{"compound": "the second transition state in the aqueous cleavage of the Ti-N bond of Ti(NH2)3-NHTi(NH2)3 (a cluster model of a nitrogen-rich nitride of Ti) by H3PO4", "system": "3 further explicit waters, etchant at 1 mol/L, a path on which the metal first binds the new group; at this point: Ti-O forms and Ti-N breaks", "method": "B3LYP-D4/C-PCM", "interatomic distance r(Ti-N) for the bond to the departing group [Å]": 3.299, "magnitude of the imaginary frequency ν‡ [cm⁻¹]": 76}
{"compound": "Al atom replacing Mo at the coincident-lattice interface between tetragonal MoSi2(110) and the (001) face of TiN", "system": "A = 1.06 nm² per solute, coincidence lattice of 6:12 surface meshes, azimuthal rotation 1.7°, TiN strained by 2.7% and -3.8%", "method": "DFT-PBEsol", "remark": "the same calculation in r2SCAN missed its lab check; an idealized interface, with no sites tried inside the TiN; a lower, rearranged form isn't counted", "change in ideal work of separation per segregant atom, Rice-Wang thermodynamic model, segregant on the MoSi2 fracture surface (negative if embrittling) [eV]": -0.99}
{"compound": "gaseous Nb(iPr)F4", "system": "name: tetrafluoro(isopropyl)niobium", "method": "binary-encounter-Bethe (BEB) theory on Hartree-Fock orbitals with an ωB97M-V threshold", "remark": "not checked against measurements", "electron-impact TICS at 12 eV [Å²]": 0.194, "electron-impact TICS at 15 eV [Å²]": 0.623, "electron-impact TICS at 20 eV [Å²]": 2.58, "electron-impact TICS at 30 eV [Å²]": 7.21, "electron-impact TICS at 50 eV [Å²]": 11.9, "electron-impact TICS at 70 eV [Å²]": 13.7}
{"compound": "the C11b MoSi2(110) / 4 atomic planes of bcc W(110) / C11b MoSi2(110) junction", "system": "listed from the bottom up, matched at 4:10:4 surface cells, strained by up to 0.7%, each crystal's close-packed rows turned from the last one's by 4° then 4°", "method": "LAK + Landauer transport", "remark": "the same calculation in r2SCAN missed its lab check on sharp joins of pure metals; an idealized interface; sensitive to the cell, as the crystal has few channels", "specific resistance (resistance × area) [fΩ m²]": 20.7, "average probability of electron reflection [%]": 68.3, "area-normalised Landauer conductance, G/A [×10¹⁵ S/m²]": 0.03307}
{"compound": "4H-SiC", "space_group": "P63mc", "system": "vanadium (V, which isn't a vacancy) on Si's site next to interstitial F, 4H polytype, charge -2, spin 1, on the hexagonal site of Si, about Cs symmetry", "method": "DFT-HSE06", "net unpaired spin on all carbon atoms combined [electrons]": -0.01, "net unpaired spin on all fluorine atoms combined [electrons]": 0.03, "net unpaired spin on all silicon atoms combined [electrons]": 0.11, "net unpaired spin on all vanadium atoms combined [electrons]": 1.87}
{"compound": "hydroxylated (001) surface of monoclinic HfO2 with 7.6 bridging OH groups per nm²", "system": "band of the bend of OH bonded to two Hf (the 2nd highest in wavenumber of 3 such; 3 modes per cell) at the reacting site before the step O-H* + MoO2Cl2 → O-MoO2Cl* + HCl, simulation cell of 1.1 nm²", "method": "r2SCAN+rVV10", "remark": "not checked against measurements", "I_IR per cell (E ⊥ surface) [km/mol]": 43}
{"compound": "Ga2O3 in the amorphous phase", "system": "O atom (bonded to 3 Ga at 1.82 to 2.00 Å), pristine structure from quench run 6", "method": "r2SCAN with semicore states", "remark": "such values missed their lab check; a learned potential made the glass", "¹⁷O quadrupolar coupling constant C_Q [MHz]": 5.71}
{"compound": "Ru(Me-amd)2(CO)2 adsorbed on Ru(0001) precovered with 1.3 Me-amd per nm²", "system": "1.59 nm² cell, Me-amd: N,N'-dimethylacetamidinate", "method": "optB88-vdW//rev-vdW-DF2", "remark": "the same calculation in rev-vdW-DF2 missed its lab check on clean surfaces; the search may have missed a lower arrangement of the layer", "surface binding energy of the adsorbate, E_b (negative if bound) [eV]": -4.39, "adsorption energy penalty vs. the clean surface (positive = weaker binding) [eV]": 0.22}
{"compound": "ZrB2", "space_group": "P6/mmm", "system": "Sn impurity, chemical-potential range limited by precipitation of the pure elements or by vacancies forming spontaneously, without other compounds as competing phases", "method": "RPBE on r2SCAN geometries", "remark": "not checked against measurements; may not be converged with the cell's size; this route is in doubt", "activation energy for interstitial diffusion at equilibrium under Zr-rich conditions, referenced to the most stable site [eV]": 9.80, "activation energy for interstitial diffusion at equilibrium under B-rich conditions, referenced to the most stable site [eV]": 11.76}
{"compound": "AlN(10-10), with one NH2 on each top Al and one H on each top N", "system": "etch step *NH + HF(g) → F (held as an anion, near the surface but with no covalent bond to it) + *NH-H (HF splitting its H-F bond), 0.93 nm² cell", "method": "r2SCAN+rVV10", "remark": "not checked against measurements; other bonds change too", "ΔE_rxn from isolated reactants to product [eV]": -1.13}
{"compound": "the reaction Ni(iPr-amd)2(g) + AlI3(g) + 1/2 H2(g) → NiAl(s) + 2 CH3CH(CH3)NC(CH3)NC(CH3)CH3(g) + 3 HI(g)", "system": "iPr-amd: N,N'-diisopropylacetamidinate", "method": "ωB97M(2) with measured sublimation enthalpies and rev-vdW-DF2's formation energy of the solid", "remark": "the same calculation in ωB97M-V missed its lab check", "reaction enthalpy at 298 K [eV]": 2.47}
{"compound": "cyclo[CH2CH2CH2CH2CH2CH2CH2CH2] adsorbed on Ir(100)", "method": "detailed balance with unit sticking on optB88-vdW//rev-vdW-DF2", "remark": "the same calculation in rev-vdW-DF2 missed its lab check on binding energies", "log10 of the rate constant for desorption in s⁻¹ at 200 °C": 6.0, "log10 of the rate constant for desorption in s⁻¹ at 300 °C": 7.8, "log10 of the rate constant for desorption in s⁻¹ at 400 °C": 9.0}
{"compound": "a-InZnO (In:Zn = 2:1)", "system": "O atom (bonded to 4 In; 2.58 Å from the defect) at an O vacancy holding two H (charge 0; as two H on metals; the missing O was bonded to 4 In; nearest metals In at 1.9 Å, In at 2.1 Å, In at 2.4 Å, In at 2.6 Å and In at 3.4 Å)", "method": "HSE06 on r2SCAN geometries", "remark": "such values missed their lab check; a learned potential made the glass", "¹⁷O quadrupolar coupling constant C_Q [MHz]": 1.92}
{"compound": "amorphous oxide with a metal composition of In:Ga:Zn = 3:1:1", "system": "O atom (bonded to 3 In and 1 Zn; 2.99 Å from the defect) at interstitial H (charge -1; as a hydroxyl; nearest metals Zn at 2.4 Å, Zn at 2.7 Å, In at 2.7 Å, In at 2.9 Å and In at 2.9 Å)", "method": "DFT-r2SCAN", "remark": "such values missed their lab check; a learned potential made the glass; metals trap two of the electrons, and in HSE06 such forms are almost never as stable as charge +1; includes a lasting rearrangement of the glass", "¹⁷O quadrupolar coupling constant C_Q [MHz]": 2.39, "asymmetry parameter of the nuclear quadrupole interaction": 0.85}
{"compound": "a regular Si-O bond near the interface of amorphous Hf0.5Zr0.5O2 on amorphous SiO2", "system": "1.5 Å into the amorphous SiO2 from interface 1, total charge 0, reaction: Si-O + H2 → Si-H + H-O", "method": "r2SCAN+rVV10 + transition-state theory with a kT/h prefactor", "remark": "one path at one site in one model; not checked against measurements", "log10 of the forward rate constant (s⁻¹) from the ZPE-corrected barrier at 125 °C": 3.5, "log10 of the forward rate constant (s⁻¹) from the ZPE-corrected barrier at 400 °C": 7.6, "log10 of the backward rate constant in s⁻¹, including ZPE correction, at 125 °C": 4.1, "log10 of the backward rate constant in s⁻¹, including ZPE correction, at 400 °C": 7.9}
{"compound": "Ge4SeS3", "space_group": "P-1", "system": "Bi on S's site, an ordered alloy, on the 2i site with 3 Ge neighbours at a mean 2.43 Å", "method": "DD-RSH-CAM", "remark": "a charge may not be stable; a further charge may be stable; this method missed its lab check", "upper limit of the stable charge-state range [e]": 1}
{"compound": "oxygen vacancy near the interface between Al2O3 and In-terminated InAs(001)", "system": "3.2 Å into the amorphous Al2O3 from interface 2, the lower cation-terminated (001) face of InAs against Al2O3, at a site bonded to 3 Al, Fermi level at the VBM of InAs, against O2 molecules", "method": "DFT-HSE06", "remark": "one site in one model; includes a wider rearrangement of the stack; a nearby site is lower; a lower state of another sort isn't counted; a lower structure may be missing; not checked against measurements", "E_f (q = +2) [eV]": 1.91}
{"compound": "gaseous CoCp(NCMe)", "system": "name: (acetonitrile)(cyclopentadienyl)cobalt", "method": "ωB97M-V//ωB97X-D3(BJ)", "remark": "not checked against measurements", "vertical electron detachment energy of the anion [eV]": 0.89}
{"compound": "strontium-doped Hf0.5Zr0.5O2, antipolar orthorhombic phase (Pbca), 3.12% of cation sites doped, 1.56% of oxygen sites vacant as compensation", "system": "epitaxially strained to the (111) plane of the polar phase at +3% biaxial strain, in its own lowest-energy orientation, single Zr16Hf15SrO63 SQS", "method": "DFT (LDA)", "remark": "not checked against measurements", "shortest edge length of the pseudo-cubic unit cell [Å]": 5.060, "middle pseudocubic lattice parameter [Å]": 5.096, "longest edge of the pseudocubic cell [Å]": 5.269}
{"compound": "oxygen vacancy with incorporated selenium near the interface between amorphous SiO2 and the amorphous InGaZnO4 beneath it", "system": "0.8 Å deep in a-InGaZnO4, measured from interface 1", "method": "DFT-HSE06", "remark": "one site in one model", "total spin magnetic moment (q = +2) [μB]": 0.00, "nearest-neighbour distance of the Se atom (Se–O), q = +2 [Å]": 1.866, "IAO charge of the Se atom, charge state +2 [e]": 0.26}
{"compound": "ZrCl4(g) + 8 SiH3Cl(g) → ZrSi2(s) + 6 SiCl2(g) + 12 H2(g)", "method": "RPBE//rev-vdW-DF2", "remark": "this method missed its lab check, putting depositions too far uphill", "electronic contribution to the reaction energy [eV]": 8.57, "reaction Gibbs energy at 200 °C with all gaseous species at partial pressures of 1 bar [eV]": 2.74, "reaction Gibbs energy at 300 °C with all gaseous species at partial pressures of 1 bar [eV]": 1.66, "reaction Gibbs energy at 400 °C with all gaseous species at partial pressures of 1 bar [eV]": 0.57}
{"compound": "a-InZnO (In:Zn = 1:1)", "system": "In atom (neighbours O at 2.11, 2.15, 2.26 and 2.28 Å; H at 1.76 Å; nearest metal Zn at 3.00 Å; 1.76 Å from the defect) at an O vacancy with one H 4.2 Å away (charge +1; as H on metal; the missing O was bonded to 3 In and 1 Zn; the metals nearest to the vacant site are In at 2.0 Å, In at 2.3 Å, In at 2.5 Å, Zn at 2.6 Å and Zn at 2.6 Å)", "method": "LAK ΔSCF on r2SCAN geometries", "remark": "not checked against measurements; a learned potential made the glass; without the cell's charged background, about 0.2 eV higher per unit of positive charge", "ΔE_B(In 3d) with respect to the pristine-film In average [eV]": -0.01}
{"compound": "glassy GaF3", "system": "reaction Ga* + PMe3(g) → Ga(PMe3)* at a top Ga atom (originally bonded to 5 F), cell area 1.39 nm²", "method": "HSE06-D3(BJ)//r2SCAN+rVV10", "remark": "not checked against measurements; a state may be metastable; one site of one small amorphous model", "ΔE_rxn for the ligand-uptake step [eV]": -1.88}
{"compound": "interstitial H near the interface of ZrO2/SiO2 on Si(001)", "system": "d = 0.7 Å into a-SiO2 from the first SiO2/ZrO2 interface (interface 2), 1×O in the +1 state, 2×Zr in the -1 state", "method": "DFT-HSE06", "remark": "one site in one model; its depth differs with its charge; this method missed its lab check; includes rebonding", "1D configuration coordinate offset ΔQ, charge states +1/-1 [amu^½ Å]": 11.7}